Computed values

BaSi7P10 (P1)
functional: full matrix elements in PBEsol, on HSE06's bands
electron mobility from full matrix elements: 180 cm²/(V s)

calcium ferrite-type MgAl2O4 (Pnma)
functional: DFT-r2SCAN
formation energy: -3.16 eV/atom
experimental value: MgAl2O4 (spinel, Fd-3m): formation enthalpy = -549.5 kcal/mol (298.15 K, activity-corrected Al-Mg melt equilibrium)

Ca5YO6 (C2/m)
functional: DFT-r2SCAN
bulk modulus: 123 GPa

Sr2GeSe4 (Ama2), (110) facet
functional: r2SCAN+rVV10
ionization potential: 6.04 eV